Computed values

With MACE-MPA-0 (machine-learned potential), we obtain for Fe₂CoAlC in P4/mmm (at 3 GPa) an atomic volume of 10 Å³ per atom.